PBE0-D3(BJ) gives the gas-phase reaction GaMe2(iPr) → GaHMe2 + propene (remark: not checked against measurements) a ΔH_298K for the reaction of 103.1 kJ mol⁻¹ and a ΔS_rxn at 298 K and 1 bar of 152 J/(mol K).
ωB97M-V//PBE0-D3(BJ) gives the gas-phase reaction SiHMe(OEt)2 → Si(OEt)2 + CH4 a ΔH_298K for the reaction of 123.4 kJ mol⁻¹, a G(products) − G(reactants) at 298 K and 1 bar of 81 kJ mol⁻¹, a G(products) − G(reactants) at 500 K and 1 bar of 52 kJ mol⁻¹ and a G(products) − G(reactants) at 700 K and 1 bar of 24 kJ mol⁻¹.
PBE0-D3(BJ)//ωB97X-D3(BJ) gives the gas-phase reaction MoO2Br2 + SiH(OSiH3)3 → MoO2(Si(OSiH3)3)Br + HBr (second reactant: a molecular model of a hydride; surface modeled: silica) (remark: not checked against measurements; a species has a lower, rearranged form) a 298 K reaction enthalpy of 118.1 kJ mol⁻¹.
PBE0-D3(BJ) gives the gas-phase reaction PH2(tBu) + H2O → PH(tBu)(OH) + H2 (remark: not checked against measurements) a ΔH_298K for the reaction of 13.4 kJ mol⁻¹ and a ΔS_rxn at 298 K and 1 bar of -27 J/(mol K).
r2SCAN-D4//ωB97X-D3(BJ) predicts that the gas-phase addition Ta((CH3)3CN)(N(CH3)2)3 + SiH4 → TaH(SiH3NC(CH3)3)(N(CH3)2)3 (remark: not checked against measurements) has a 298 K reaction enthalpy of -18.7 kJ mol⁻¹.
r2SCAN-D4//ωB97X-D3(BJ) predicts that the gas-phase silylation Si(CH3)3(N(CH3)2) + SiH4 → CH3Si(CH3)2SiH3 + HN(CH3)2 (remark: not checked against measurements) has a 298 K reaction enthalpy of 59.2 kJ mol⁻¹.
PBE0-D3(BJ) gives the gas-phase reaction GaI3 + HF → GaFI2 + HI a ΔH_298K for the reaction of 53.9 kJ mol⁻¹ and a ΔS_rxn at 298 K and 1 bar of 17 J/(mol K).
r2SCAN+rVV10//PBE0-D3(BJ) gives the gas-phase reaction AlF2I → AlF2 + I (remark: not checked against measurements) a ΔH_298K of reaction of 326.5 kJ mol⁻¹.
ωB97M-V//PBE0-D3(BJ) in PySCF gives the gas-phase reaction Zr(iBu)Cl3 → ZrHCl3 + Me2C=CH2 (remark: not checked against measurements) a ΔH_298K for the reaction of 124.3 kJ mol⁻¹.
ωB97M-V//PBE0-D3(BJ) gives the gas-phase reaction Si(NHEt)(NMe2)3 → SiH(NMe2)3 + HN=CHMe (remark: not checked against measurements) a ΔH_298K for the reaction of 160.4 kJ mol⁻¹, a G(products) − G(reactants) at 298 K and 1 bar of 106 kJ mol⁻¹, a G(products) − G(reactants) at 500 K and 1 bar of 68 kJ mol⁻¹ and a G(products) − G(reactants) at 700 K and 1 bar of 31 kJ mol⁻¹.
RPBE//PBE0-D3(BJ) gives the gas-phase reaction Al(iPr-amd)(C2H5)2 → Al(iPr-amd)(C2H5) + C2H5 (iPr-amd: N,N'-diisopropylacetamidinate) (remark: not checked against measurements) a ΔH_298K of reaction of 274.8 kJ mol⁻¹.
PBE0-D3(BJ) gives the gas-phase reaction Al(C2H5)2Cp → AlCp + CH3CH2CH2CH3 (remark: not checked against measurements) a ΔH_298K of reaction of 19.7 kJ mol⁻¹ and a ΔS_rxn (298 K, 1 bar) of 127 J/(mol K).
CCSD(T)//PBE0-D3(BJ) predicts that the gas-phase reaction cyclo[C(CH2CH3)CH2CH2CH2CH] → cyclo[C(CH2CH3)CH2CH2CHCH] + H (remark: not checked against measurements) has a ΔH_298K of reaction of 353.5 kJ mol⁻¹.
ωB97M-V//PBE0-D3(BJ) predicts that the gas-phase reaction TeH(OSiMe3) → Te + SiMe3(OH) (remark: not checked against measurements; spin-orbit coupling is treated only roughly) has a ΔH_298K for the reaction of 38.9 kJ mol⁻¹, a G(products) − G(reactants) at 298 K and 1 bar of 4 kJ mol⁻¹, a G(products) − G(reactants) at 500 K and 1 bar of -22 kJ mol⁻¹ and a G(products) − G(reactants) at 700 K and 1 bar of -47 kJ mol⁻¹.
ωB97M(2)//PBE0-D3(BJ) gives the gas-phase reaction PH2(OtBu) → PH + tBuOH (remark: not checked against measurements) a ΔH_298K for the reaction of 213.6 kJ mol⁻¹.
ωB97M-V//ωB97X-D3(BJ) gives the gas-phase abstraction reaction of Cl atoms with SiH3N(CH3)2 to give SiH3N(CH2)(CH3) and HCl a 298 K reaction enthalpy of -49.9 kJ mol⁻¹, a free enthalpy of reaction Δ_rG at 100 °C and 1 bar of -62.5 kJ mol⁻¹, a free enthalpy of reaction Δ_rG at 200 °C and 1 bar of -66.1 kJ mol⁻¹, a free enthalpy of reaction Δ_rG at 300 °C and 1 bar of -69.9 kJ mol⁻¹ and a free enthalpy of reaction Δ_rG at 400 °C and 1 bar of -73.7 kJ mol⁻¹.
PBE0-D3(BJ) predicts that the gas-phase reaction YCl3 + NH3 → YCl2(NH2) + HCl (remark: not checked against measurements) has a ΔH_298K for the reaction of 109.9 kJ mol⁻¹ and a ΔS_rxn at 298 K and 1 bar of 7 J/(mol K).
ωB97M-V//ωB97X-D3(BJ) gives the gas-phase reaction Si(OCH3)3(CH2CH2CH3) + cyclo[OSiH2OSiH2OSiH2] → Si(OCH3)2(CH2CH2CH3)(OSiH2OSiH2OSiH2OCH3) (second reactant: a molecular model of a siloxane ring of three Si; surface modeled: silica) (remark: not checked against measurements) a 298 K reaction enthalpy of -56.9 kJ mol⁻¹, a free enthalpy of reaction Δ_rG at 100 °C and 1 bar of 7.1 kJ mol⁻¹, a free enthalpy of reaction Δ_rG at 200 °C and 1 bar of 25.0 kJ mol⁻¹, a free enthalpy of reaction Δ_rG at 300 °C and 1 bar of 42.9 kJ mol⁻¹ and a free enthalpy of reaction Δ_rG at 400 °C and 1 bar of 60.7 kJ mol⁻¹.
ωB97M(2)//PBE0-D3(BJ) gives the gas-phase reaction Fe(acac)3 + H2O → Fe(OH)(acac)2 + Hacac (acac: acetylacetonato) (remark: not checked against measurements; a ground state's spin is unsure) a ΔH_298K for the reaction of 60.1 kJ mol⁻¹.
PBE0-D3(BJ) predicts that the gas-phase reaction ZrH4 + H2S → ZrH3(SH) + H2 (remark: not checked against measurements) has a ΔH_298K for the reaction of -144.5 kJ mol⁻¹ and a ΔS_rxn at 298 K and 1 bar of -1 J/(mol K).
r2SCAN-D4//PBE0-D3(BJ) gives the gas-phase reaction Al(OiPr)3 + H2S → Al(OiPr)2(SH) + iPrOH (remark: not checked against measurements) a ΔH_298K for the reaction of 25.7 kJ mol⁻¹.
r2SCAN-D4//PBE0-D3(BJ) predicts that the gas-phase reaction La(NEtMe)3 + NH3 → La(NH2)(NEtMe)2 + HNEtMe (remark: not checked against measurements) has a ΔH_298K for the reaction of 3.5 kJ mol⁻¹.
r2SCAN-D4//PBE0-D3(BJ) gives the gas-phase reaction GaH2(SH) → GaH + H2S (remark: not checked against measurements) a ΔH_298K for the reaction of 176.4 kJ mol⁻¹.
rev-vdW-DF2//PBE0-D3(BJ) predicts that the gas-phase reaction Al(C2H5)2(dmap) → Al(CH3N(CH2)CH2CH(CH3)O)(C2H5) + C2H6 (dmap: 1-dimethylamino-2-propoxide) (remark: not checked against measurements) has a ΔH_298K of reaction of 84.7 kJ mol⁻¹.